Q: What does HSE06 give for PbZrO3 (Cm, No. 8)?
A: The electronic permittivity is 5.17, the refractive index is 2.27, the birefringence is 0.053, the reflectance below the gap is 0.151 and the electronic polarisability is 10.1 Å³ per formula unit.
Experiment gives PbZrO3 (Pbam) an electronic permittivity of 4.8 and a refractive index of 2.18 (at 589 nm, middle principal value).

Q: What does r2SCAN and HSE06 give for BaAg(SeO3)2 (C2/c, No. 15)?
A: The electronic permittivity is 3.59, the ionic permittivity is 4.56, the refractive index is 1.89, the birefringence is 0.462, the reflectance below the gap is 0.095 and the electronic polarisability is 19.6 Å³ per formula unit.

Q: What does HSE06 give for Sr4Fe3MoO12 (P4/mmm, No. 123)?
A: The electronic permittivity is 6.77, the refractive index is 2.60, the birefringence is 0.373, the reflectance below the gap is 0.198 and the electronic polarisability is 37.9 Å³ per formula unit.

Task: estimate the r²SCAN result for Cu2MgSiS4 (I-42m, No. 121).
Answer: electronic permittivity 6.06, ionic permittivity 2.14, refractive index 2.46, birefringence 0.088, reflectance below the gap 0.178 and electronic polarisability 22.3 Å³ per formula unit

Task: estimate the r²SCAN result for skutterudite IrAs3.
Answer: electronic permittivity 16.8, ionic permittivity 4.18, refractive index 4.10, birefringence 0.000, reflectance below the gap 0.369 and electronic polarisability 15.5 Å³ per formula unit

Task: estimate the HSE06 result for α-BaZr(PO4)2 (C2/m, No. 12).
Answer: electronic permittivity 2.78, refractive index 1.67, birefringence 0.023, reflectance below the gap 0.063 and electronic polarisability 16.0 Å³ per formula unit

Task: estimate the HSE06 result for Zn5In2S8 (I-4m2, No. 119).
Answer: electronic permittivity 5.28, refractive index 2.30, birefringence 0.007, reflectance below the gap 0.155 and electronic polarisability 45.5 Å³ per formula unit

Task: estimate the r²SCAN result for BeSO4 (I-4).
Answer: electronic permittivity 2.34, ionic permittivity 1.91, refractive index 1.53, birefringence 0.007, reflectance below the gap 0.044 and electronic polarisability 5.15 Å³ per formula unit

Q: What does r2SCAN and r2SCAN+rVV10 give for HfTiS4 (C2/m)?
A: The electronic permittivity is 10.8, the ionic permittivity is 193, the refractive index is 3.29, the birefringence is 1.163, the reflectance below the gap is 0.285 and the electronic polarisability is 22.9 Å³ per formula unit.

Q: What does HSE06 give for weberite Ca2Sb2O7?
A: The electronic permittivity is 3.50, the refractive index is 1.87, the birefringence is 0.018, the reflectance below the gap is 0.092 and the electronic polarisability is 15.2 Å³ per formula unit.

Task: estimate the HSE06 result for AgMn(SeO4)2 (P-1).
Answer: electronic permittivity 3.56, refractive index 1.89, birefringence 0.147, reflectance below the gap 0.094 and electronic polarisability 16.9 Å³ per formula unit

Q: What does HSE06 give for CaSeO3 (P21/c)?
A: The electronic permittivity is 3.13, the refractive index is 1.77, the birefringence is 0.122, the reflectance below the gap is 0.077 and the electronic polarisability is 7.03 Å³ per formula unit.

Q: What does r²SCAN give for K2MgH4 (I4/mmm, No. 139)?
A: The electronic permittivity is 2.96, the ionic permittivity is 4.24, the refractive index is 1.72, the birefringence is 0.024, the reflectance below the gap is 0.070 and the electronic polarisability is 10.3 Å³ per formula unit.

Task: estimate the HSE06 result for ZnWO4 (C2/c, No. 15).
Answer: electronic permittivity 4.01, refractive index 2.00, birefringence 0.280, reflectance below the gap 0.111 and electronic polarisability 8.44 Å³ per formula unit
In experiments on ZnWO4 (P2/c), the refractive index is 2.2.

Task: estimate the HSE06 result for C16H8Cl2N6NiO4 (P-1, No. 2).
Answer: electronic permittivity 3.38, refractive index 1.84, birefringence 0.488, reflectance below the gap 0.087 and electronic polarisability 39.3 Å³ per formula unit

Q: What does r²SCAN give for BiTiNbO6 (P1, No. 1)?
A: The electronic permittivity is 5.48, the ionic permittivity is 32.1, the refractive index is 2.34, the birefringence is 0.114, the reflectance below the gap is 0.161 and the electronic polarisability is 17.3 Å³ per formula unit.

Task: estimate the r²SCAN result for CsNaTiO3 (Cmcm, No. 63).
Answer: electronic permittivity 3.41, ionic permittivity 7.29, refractive index 1.85, birefringence 0.211, reflectance below the gap 0.089 and electronic polarisability 10.1 Å³ per formula unit

Task: estimate the r2SCAN and r2SCAN+rVV10 result for NaSnN (P63mc, No. 186).
Answer: electronic permittivity 7.35, ionic permittivity 4.69, refractive index 2.71, birefringence 0.587, reflectance below the gap 0.213 and electronic polarisability 8.36 Å³ per formula unit

Q: What does r2SCAN+U and HSE06 give for BaFe2(PO4)2 (P1, No. 1)?
A: The electronic permittivity is 3.12, the ionic permittivity is 6.84, the refractive index is 1.77, the birefringence is 0.085, the reflectance below the gap is 0.077 and the electronic polarisability is 16.0 Å³ per formula unit.

Task: estimate the r2SCAN+U and HSE06 result for Na2V(SO4)F3 (P-1).
Answer: electronic permittivity 2.31, ionic permittivity 3.88, refractive index 1.52, birefringence 0.070, reflectance below the gap 0.042 and electronic polarisability 9.92 Å³ per formula unit

Q: What does HSE06 give for KYTe2 (R-3m, No. 166)?
A: The electronic permittivity is 5.71, the refractive index is 2.39, the birefringence is 0.344, the reflectance below the gap is 0.168 and the electronic polarisability is 20.4 Å³ per formula unit.

Task: estimate the r²SCAN result for Na5Pr4Si4O16F (I-4, No. 82).
Answer: electronic permittivity 3.01, ionic permittivity 9.63, refractive index 1.73, birefringence 0.010, reflectance below the gap 0.072 and electronic polarisability 38.0 Å³ per formula unit

Task: estimate the HSE06 result for Rb2PtS2 (Immm, No. 71).
Answer: electronic permittivity 4.77, refractive index 2.18, birefringence 0.726, reflectance below the gap 0.138 and electronic polarisability 17.1 Å³ per formula unit

Task: estimate the r²SCAN result for BaTeO4 (P21/c, No. 14).
Answer: electronic permittivity 3.19, ionic permittivity 6.84, refractive index 1.79, birefringence 0.086, reflectance below the gap 0.080 and electronic polarisability 10.3 Å³ per formula unit

Task: estimate the r2SCAN+U and HSE06 result for AgCoF5 (C2/c, No. 15).
Answer: electronic permittivity 3.10, ionic permittivity 3.89, refractive index 1.76, birefringence 0.364, reflectance below the gap 0.076 and electronic polarisability 9.41 Å³ per formula unit

Task: estimate the r²SCAN result for NaBO2 (R-3c, No. 167).
Answer: electronic permittivity 2.37, ionic permittivity 4.40, refractive index 1.54, birefringence 0.109, reflectance below the gap 0.045 and electronic polarisability 3.22 Å³ per formula unit
Measurements on it find a refractive index of 1.461 (at 589 nm, least principal value).

Task: estimate the HSE06 result for Ba3S4I2 (C2/c, No. 15).
Answer: electronic permittivity 4.30, refractive index 2.07, birefringence 0.093, reflectance below the gap 0.122 and electronic polarisability 37.1 Å³ per formula unit

Q: What does HSE06 give for CaAgRhF6 (P42nm, No. 102)?
A: The electronic permittivity is 2.54, the refractive index is 1.59, the birefringence is 0.024, the reflectance below the gap is 0.052 and the electronic polarisability is 10.8 Å³ per formula unit.

Q: What does HSE06 give for Sr2Mn(BO3)2 (C2/m, No. 12)?
A: The electronic permittivity is 3.10, the refractive index is 1.76, the birefringence is 0.080, the reflectance below the gap is 0.076 and the electronic polarisability is 12.8 Å³ per formula unit.

Task: estimate the r²SCAN result for TlP5 (Pmc21).
Answer: electronic permittivity 10.1, refractive index 3.19, birefringence 0.302, reflectance below the gap 0.273, electronic polarisability 25.6 Å³ per formula unit and highest polar longitudinal frequency 488 cm-1

Q: What does HSE06 give for K3Co2F7 (C2, No. 5)?
A: The electronic permittivity is 2.14, the refractive index is 1.46, the birefringence is 0.008, the reflectance below the gap is 0.035 and the electronic polarisability is 11.5 Å³ per formula unit.

Task: estimate the HSE06 result for La3YO6 (R-3).
Answer: electronic permittivity 3.70, refractive index 1.92, birefringence 0.025, reflectance below the gap 0.100 and electronic polarisability 19.8 Å³ per formula unit